Within scalar-relativistic CCSD(T), an isolated pair of neutral Si and Lu atoms (lowest electronic state found, relative to the separate atoms) (remark: not checked against measurements) is found to have an interaction energy at a separation of 0.5 Å of 1420.5 eV, an interaction energy at a separation of 0.6 Å of 774.1 eV, an interaction energy at a separation of 0.7 Å of 453.2 eV, an interaction energy at a separation of 0.8 Å of 283.3 eV, an interaction energy at a separation of 0.9 Å of 183.1 eV and an interaction energy at a separation of 1 Å of 118.4 eV.
Within scalar-relativistic r2SCAN, a neutral Sc atom interacting with a neutral Cs atom in vacuum (lowest potential curve found, separated-atom asymptote set to zero) (remark: not checked against measurements) is found to have an interaction energy at a separation of 0.6 Å of 1073.5 eV, an interaction energy at a separation of 0.7 Å of 640.9 eV, an interaction energy at a separation of 0.8 Å of 411.2 eV, an interaction energy at a separation of 0.9 Å of 276.9 eV, an interaction energy at a separation of 1 Å of 189.6 eV and an interaction energy at a separation of 1.1 Å of 128.7 eV.
Within scalar-relativistic PBE0, a neutral Ti atom interacting with a neutral I atom in vacuum (lowest potential curve found, separated-atom asymptote set to zero) (remark: not checked against measurements) is found to have an interaction energy at a separation of 2 Å of 0.281 eV, an interaction energy at a separation of 2.2 Å of -2.195 eV and an interaction energy at a separation of 2.4 Å of -3.225 eV.
a neutral Al atom interacting with a neutral Os atom in vacuum (lowest potential curve found, separated-atom asymptote set to zero) was studied in scalar-relativistic r2SCAN (remark: not checked against measurements), where its interaction energy at a separation of 0.25 Å equals 9277.1 eV, its interaction energy at a separation of 0.3 Å equals 5910.3 eV, its interaction energy at a separation of 0.35 Å equals 3962.0 eV, its interaction energy at a separation of 0.4 Å equals 2760.5 eV, its interaction energy at a separation of 0.45 Å equals 1967.9 eV and its interaction energy at a separation of 0.5 Å equals 1422.2 eV.
a neutral Zn atom interacting with a neutral Hf atom in vacuum (lowest potential curve found, separated-atom asymptote set to zero) was studied in scalar-relativistic Hartree-Fock (remark: not checked against measurements), where its interaction energy at a separation of 0.8 Å equals 424.0 eV and its interaction energy at a separation of 0.9 Å equals 253.4 eV.
an isolated pair of neutral Zn atoms (lowest electronic state found, relative to the separate atoms) was studied in scalar-relativistic LDA (remark: not checked against measurements), where its interaction energy at a separation of 1.2 Å equals 38.71 eV, its interaction energy at a separation of 1.3 Å equals 24.77 eV, its interaction energy at a separation of 1.4 Å equals 15.93 eV, its interaction energy at a separation of 1.5 Å equals 10.31 eV, its interaction energy at a separation of 1.6 Å equals 6.666 eV and its interaction energy at a separation of 1.8 Å equals 2.717 eV.
a neutral Sc atom interacting with a neutral Pt atom in vacuum (lowest potential curve found, separated-atom asymptote set to zero) was studied in scalar-relativistic LDA (remark: not checked against measurements), where its interaction energy at a separation of 0.3 Å equals 9230.6 eV, its interaction energy at a separation of 0.35 Å equals 6181.7 eV, its interaction energy at a separation of 0.4 Å equals 4241.9 eV, its interaction energy at a separation of 0.45 Å equals 2981.4 eV, its interaction energy at a separation of 0.5 Å equals 2151.7 eV and its interaction energy at a separation of 0.6 Å equals 1193.1 eV.
Within scalar-relativistic LDA, an isolated pair of neutral He and Bi atoms (lowest electronic state found, relative to the separate atoms) (remark: not checked against measurements) is found to have an interaction energy at a separation of 0.35 Å of 777.5 eV, an interaction energy at a separation of 0.4 Å of 552.1 eV, an interaction energy at a separation of 0.45 Å of 401.3 eV and an interaction energy at a separation of 0.5 Å of 298.3 eV.
a neutral Ne atom interacting with a neutral Sc atom in vacuum (lowest potential curve found, separated-atom asymptote set to zero) was studied in scalar-relativistic ωB97M-V (remark: not checked against measurements), where its interaction energy at a separation of 0.125 Å equals 10499.6 eV, its interaction energy at a separation of 0.15 Å equals 7673.6 eV, its interaction energy at a separation of 0.2 Å equals 4434.3 eV, its interaction energy at a separation of 0.25 Å equals 2771.2 eV, its interaction energy at a separation of 0.3 Å equals 1853.7 eV and its interaction energy at a separation of 0.35 Å equals 1314.1 eV.
Within scalar-relativistic Hartree-Fock, a neutral Nb atom interacting with a neutral Re atom in vacuum (lowest potential curve found, separated-atom asymptote set to zero) (remark: not checked against measurements) is found to have an interaction energy at a separation of 0.8 Å of 628.2 eV, an interaction energy at a separation of 0.9 Å of 373.9 eV and an interaction energy at a separation of 1 Å of 224.2 eV.
Within scalar-relativistic ωB97M-V, an isolated pair of neutral Nb and Ba atoms (lowest electronic state found, relative to the separate atoms) (remark: not checked against measurements) is found to have an interaction energy at a separation of 0.8 Å of 644.9 eV, an interaction energy at a separation of 0.9 Å of 412.8 eV, an interaction energy at a separation of 1 Å of 272.5 eV, an interaction energy at a separation of 1.1 Å of 181.8 eV, an interaction energy at a separation of 1.2 Å of 122.0 eV and an interaction energy at a separation of 1.3 Å of 82.10 eV.
Within scalar-relativistic r2SCAN, a neutral O atom interacting with a neutral Mn atom in vacuum (lowest potential curve found, separated-atom asymptote set to zero) (remark: not checked against measurements) is found to have an interaction energy at a separation of 0.125 Å of 9824.9 eV, an interaction energy at a separation of 0.15 Å of 7140.5 eV, an interaction energy at a separation of 0.2 Å of 4076.5 eV, an interaction energy at a separation of 0.25 Å of 2518.3 eV, an interaction energy at a separation of 0.3 Å of 1664.7 eV and an interaction energy at a separation of 0.35 Å of 1160.7 eV.